K2NpO4 (space group I4/mmm) by r2SCAN+U => calculated smallest direct band-gap energy E$_g$,dir 2.30 eV